crystal  space group  system  experiment  functional  remark  result
Ga3N2O2F11  C2/m, #12  (11-1) surface plane  -  r2SCAN+rVV10  may be polar  surface energy 0.55 J/m2
CaNaI3  R-3, #148  -  -  r²SCAN  -  cell volume per atom 39.7 A^3/atom
HgAsF6  R-3  -  -  r2SCAN+rVV10  -  crystal density 5.67 g/cm³; decomposition energy (negative if stable) 89 meV per atom; cohesion energy 3.15 eV per atom
WMoO6  Pc  (010) surface  -  r²SCAN  -  ionization energy 8.29 eV
Pd3LiH4  Pbam, #55  -  -  isotropic Eliashberg theory in r2SCAN  -  Tc (isotropic Migdal–Eliashberg) 9.2 K
copper germanium selenide  Pnma, #62  -  Cu2GeSe3 (Imm2): band gap = 0.78 eV (direct); Cu2GeSe3 (tetragonal): density = 5.57 g/cm³ (experimental, not X-ray)  HSE06  -  calculated minimum direct energy gap 0.84 eV; crystal density 5.36 g/cm³; decomposition energy (negative if stable) 38 meV per atom
GaGeSe  P-3m1, #164  (0001) surface plane  -  r2SCAN+D4  -  surface energy 0.12 J/m2
Cu3TaPo4  P-43m, #215  -  -  r²SCAN  -  crystal density 8.85 g/cm³; decomposition energy (negative if stable) -18 meV per atom; cohesion energy 3.61 eV per atom
ordered Mg0.5Zn0.5S  Cmmm, #65  -  -  HSE06  -  calculated minimum direct energy gap 3.76 eV; crystal density 2.85 g/cm³; decomposition energy (negative if stable) 51 meV per atom
HgTi5B8  R-3m, #166  -  -  r²SCAN  -  formation enthalpy -0.97 eV per atom
alpha-cobalt metavanadate  -  -  -  r2SCAN+U  -  bulk modulus B0 60 GPa
RuZrTe  F-43m, #216  (100) surface plane  -  r2SCAN+rVV10  -  surface energy 1.89 J/m2
BiSn6Ir5  I4mm, #107  -  -  r²SCAN  -  modulus of rigidity (G) 67 GPa; Young's modulus E 175 GPa
tetragonal perovskite VPbO3  -  double counting: following, bands: r2scan, kelvin: 600, wavelength: 633  -  r2SCAN+DMFT at 600 K with no U on the anions  -  DMFT reflectance at 633 nm 17 %; absorption coefficient at a wavelength of 633 nm from dynamical mean-field theory 3.1 per μm; DMFT absorption onset (α = 5 μm⁻¹) in the insulating state 1.7 eV; DMFT-calculated solar absorptivity of the insulator at a film thickness of 200 nm 39 %
AlGeO3  P-31m, #162  temperature: 300  -  Boltzmann equation in PET-MAD, on a structure that the potential relaxed and DFT didn't  -  Tr(κL)/3 at 300 K (BTE, ML interatomic potential) 35.34 W/m·K; κph at 300 K along the most thermally conductive direction, from the BTE using a machine learning potential (MLP) 40.49 W/m·K; κL along the lowest-κ direction at 300 K (MLIP, BTE) 25.04 W/m·K; lattice thermal conductivity anisotropy ratio κ_max/κ_min at 300 K (BTE, machine-learned potential) 1.62; mean phonon thermal conductivity κph at 300 K for isotopically pure material (Boltzmann transport, machine-learned force field) 36.61 W/m·K; average fractional linewidth Γ/ω at T = 300 K from the phonon BTE with an ML potential 0.66 %
ordered ScIn1.5Al1.5S6  P312, #149  (21-31) surface plane  -  r²SCAN  -  surface energy 0.35 J/m2
iron palladium  P4/nmm, #129  -  -  PBEsol  -  average phonon-limited current spin polarization 90 %; highest spin polarisation of the phonon-limited conductivity along any direction 97 %; absolute value of the average spin polarisation of the phonon-limited current 90 %; minimum eigenvalue of the electron-phonon resistivity tensor ρe-ph at 300 K 3.05 uOhm cm
In6CdAs4Se4  F-43m, #216  temperature: 600, bands: hse06, carriers: holes, doping: 19  -  AMSET without the carriers' screening of phonons (r2SCAN's bands fitted to HSE06's, with spin-orbit coupling)  -  relative contribution of polar optical phonons to hole scattering in the pure crystal at 600 K 88 %; inverse hole lifetime due to polar phonons in the impurity-free crystal at 600 K 76.9 per ps; AMSET-predicted p-type electrical conductivity at a carrier density of 10¹⁹ cm⁻³ and T = 600 K 46 S/cm; p-type Seebeck coefficient S (10¹⁹ cm⁻³, 600 K, AMSET) 362 uV/K
Ti4Bi2Pb2O13  Imm2, #44  -  -  r2SCANh  -  cell volume per atom 12.9 A^3/atom
ZnAg2SiTe4  I-42m, #121  -  -  r2SCAN+rVV10  -  cell volume per atom 29.4 A^3/atom
HfBeGe  P-6m2  (11-20) surface  -  PBEsol  -  WF 4.64 eV
IrRhTaYSb2  I2_12_12_1, #24  -  -  r2SCAN with the gap of HSE06, with independent particles  -  film k at 365 nm 2.92; film n at 365 nm 4.00
Na4(CN)2(CN2)  I-42d  -  -  r²SCAN  -  high-frequency dielectric constant 2.40; lowest optical phonon frequency -54 1/cm; highest phonon frequency at Γ with the non-analytical term correction 2138 1/cm
La2GeS  I4_1/amd, #141  -  -  r²SCAN  -  cell volume per atom 28.4 A^3/atom